Simulation summary

| Compound | Space group | Case | Method | Remark | Result |
|---|---|---|---|---|---|
| solid LaCl$_3$ | P63/m | etch reaction LaCl3(s) + NH3(g) → LaCl3(NH3)(g) | HSE06-D3(BJ)//r2SCAN+rVV10 | only r2SCAN+rVV10 has a lab check's verdict | overall reaction energy, normalized per atom removed 2.39 eV |
| the transition state of the gas-phase ligand exchange TaF5 + BCl3 → TaClF4 + BCl2F | - | singlet path, step 2 of 2 | ωB97X-D3(BJ) | - | d(Ta–F) for the bond broken by the reaction 2.19 Å; Mayer bond order of the Ta–F bond broken in the reaction 0.33; d(B–Cl) for the bond broken by the reaction 2.17 Å; Mayer bond order of the B–Cl bond broken in the reaction 0.55; d(Ta–Cl) for the bond formed by the reaction 2.45 Å; Mayer bond order of the Ta–Cl bond formed in the reaction 0.74 |
| Ge (germanium) | Fd-3m, no. 227 | ordered alloy with Sn substituting for 1 of 2 Ge atoms, neutral GeSn cell of symmetry F-43m, in tension along [111], other stresses relaxed | r2SCAN | - | relative change in volume ΔV/V$_0$ under 15% tensile strain 11.2 %; relative change in volume ΔV/V$_0$ under 17.5% tensile strain 12.9 %; relative change in volume ΔV/V$_0$ under 20% tensile strain 14.6 %; relative change in volume ΔV/V$_0$ under 22.5% tensile strain 16.4 % |
| [FeF$_3$(H$_2$O)$_2$]⁻ anion in water | - | trigonal bipyramidal, quintet | B3LYP-D4/C-PCM with no outer waters | - | smallest bond length between Fe and F 1.935 Å; length of the longest iron–fluorine bond 2.015 Å; r(Fe–O$_{water}$) 2.285 Å |
| SiHI$_2$(a) → SiHI(a) + I(a) on the Si-terminated (10-12) face of TaSi$_2$ | - | - | r2SCAN+rVV10//rev-vdW-DF2 | not checked against measurements; the surface itself rearranges | energy change of the surface reaction, each species adsorbed on its own -0.91 eV |
| amorphous Al2O3 with 7.2 OH per nm² | - | reaction O-H* + MoOCl4 → O-MoOCl3* + HCl at a full inhibitor layer of (dimethylamino)trimethylsilane (bound by SiMe3(NMe2) + H* → SiC3H9* + C2H7N; 2.7 per nm²), less one molecule per cell,, 1.11 nm² cell, gas at 10 Pa | transition-state theory on optB88-vdW//r2SCAN+rVV10 | not checked against measurements; one patch of a glass that a learned potential made; the slab has a lower form; with estimated vibrations | log10 of the net rate per site in s⁻¹ at 250 °C, ignoring competing reactions 4.2; log10 of the net rate per site in s⁻¹ at 400 °C, ignoring competing reactions 4.1; log10 of the net rate per site in s⁻¹ at 550 °C, ignoring competing reactions 4.0 |
| amorphous InGaZnO4 with 6.9 OH per nm² | - | Si atom (in a molecule with no bond to the surface; bonded to N and 3 C) of intact adsorbed SiMe3(NMe2), coverage 0.86 per nm² | r2SCAN ΔSCF on r2SCAN+rVV10 geometries | its lab check passed, but had no case like this; one small patch, and a learned potential made the glass; the surface is metastable, as it has a lower form | E$_B$(Si 2p3/2) (adsorbate-free surface E$_{vac}$ = 0, calibrated to one experimental line) 105.40 eV |
| N on O's site in a stack of amorphous HfO2 and amorphous SiO2 between TiN(001) electrodes with 1.7 more O per nm² | - | 10.5 Å from the electrode's outer plane at interface 1 (with the amorphous HfO2) and 1.7 Å from the boundary between the oxides, in the amorphous HfO2, at a site bonded to 3 Hf, 8.6×10¹³ per cm² | HSE06 | one site in one model; the charge is unsure | q at E$_F$ of the electrode -1 e |
| zinc blende aluminium antimonide | - | chromium interstitial defect | r2SCAN+rVV10 | - | Q$_{Bader}$(Cr), q = +2 0.73 e; Q$_{Bader}$(Cr), q = +1 0.63 e |
| La$_3$TlC | Pm-3m, no. 221 | r2SCAN structure | r2SCAN + Boltzmann transport with a constant relaxation time | this method missed its lab check on Hall coefficients for a constant mean free path | ordinary Hall coefficient for ω$_{cτ}$ ≪ 1 at 295 K (R$_H$ < 0 for electrons) 13.3 ×10⁻¹⁰ m³/C |
| a-SiO$_2$ (4.1 OH/nm²) | - | reaction [C2H3O2]* + Ru(dmbd)(CO)3 → [C2H3O2]Ru(dmbd)(CO)2* + CO (Ru(dmbd)(CO)3 = tricarbonyl(2,3-dimethylbutadiene)ruthenium) at a full inhibitor layer of acetic acid (bound by AcOH + OH* → C2H3O2* + H2O; 3.4 per nm²), 1.45 nm² cell, gas at 10 Pa | transition-state theory on HSE06-D3(BJ)//r2SCAN+rVV10 | not checked against measurements; one patch of a glass that a learned potential made; the slab has a lower form; with estimated vibrations | −k$_B$ d ln k$_{des}$/d(1/T) of the gaseous product at 250 °C 0.18 eV; log10(k$_{des}$/s⁻¹) of the gaseous product at 250 °C 10.9 |
| [Ca(HO$_2$)(OH)(H$_2$O)$_5$] in water | - | distorted pentagonal bipyramidal, singlet, ligand bound by 1 OH, protonated at coordinated O; ligand, in any protonation state: peroxide | ωB97M-V/SMD//B3LYP-D4 with no outer waters | - | q$_{IAO}$(Ca) 1.76 e; total IAO charge on coordinated HO$_2$ -0.73 e; mean net charge per inner-sphere water molecule in the intrinsic atomic orbital basis -0.02 e; partial charge on the hydroxide ligand from intrinsic atomic orbital analysis -0.94 e; max q$_{IAO}$(H) 0.425 e |